DFT results

CaC2-type barium dioxide by PBEsol (remark: doubtful) => c 6.802 angstrom, closest interatomic contact involving barium 2.661 angstrom [expt.: a = 3.807, c = 6.83 Å]
C₂H₆Zn (P2₁/c, #14) by rVV10 => lowest q = 0 optical phonon frequency ν_opt (minus sign if imaginary) 23.21 cm-1
Mo₃Cr₅ (P4/mmm, #123) by MACE-MPA-0 (machine-learned potential) => lowest q = 0 optical phonon frequency ν_opt (minus sign if imaginary) 77.62 cm-1
C₁₂H₁₂S₄ (P2₁/c, #14), at a pressure of 4 GPa by r2SCAN+D3(BJ) => lowest q = 0 optical phonon frequency ν_opt (minus sign if imaginary) 32.94 cm-1
B11 TiAg (P4/nmm), -0.8% uniaxial strain along [110] by HLE17 => density of states within about 0.2 eV of the Fermi energy 0.787 states/eV per atom
stannite Cu2HgSnSe4 (I-42m), +2% biaxial strain in the (001) plane by optB88-vdW => computed E_g 0.00 eV [expt.: unstrained Cu2HgSnSe4 (tetragonal, I-42m): band gap 0.17 eV]
Nb2GaC MAX phase (P63/mmc), -0.5% uniaxial strain along [0001] by r2SCAN+SOC => density of states within about 0.2 eV of the Fermi energy 0.425 states/eV per atom, E(ε) − E(0) 0.240 meV per atom, applied uniaxial stress (σ > 0 for tension) -0.985 GPa
VPt3Se6Te2 (P3m1) by sX-LDA => largest atomic spin magnetic moment 2.175 Bohr magnetons
TaNb₇ (I4/mmm, #139) by PBEsol (remark: without LO-TO splitting) => highest-frequency Γ mode without LO–TO splitting 219 cm-1
Ti₃MoAl₂ (P3̄m1, #164), uniaxial [0001] strain of +1.5% by r2SCAN => cell parameter a 4.466 angstrom, c 5.594 angstrom, density 5.045 g/cm3, mean NN distance 2.714 angstrom, minimum distance from Ti to its nearest neighbors 2.682 angstrom, longest center-to-vertex distance in the Ti coordination polyhedron 3.233 angstrom
C2H9N5O7 (P-1) by HSE06+D3(BJ) => computed E_g 2.99 eV
In3GaAs2Sb2 (Amm2), -2% biaxial strain in the (010) plane by N12 => E(ε) − E(0) 7.700 meV per atom, average in-plane normal stress (+ tensile, − compressive) -2.032 GPa
Co₂Al₃ (P3̄m1, #164) by rMS-RPBEl => volume per atom 13.5 Å³ per atom
C₆H₈B₂Se₄ (P1̄, #2) by r2SCAN+rVV10 => electron band mass 2.30 m0
rock-salt TaC (Fm-3m) by LDA => density of states within about 0.2 eV of the Fermi energy 0.307 states/eV per atom, average electron speed at the Fermi level 9.624 10⁵ m/s
Mn₂Pt₁₀AsP (I4/mmm, #139), NM calculation by r2SCAN => computed E_g 0.00 eV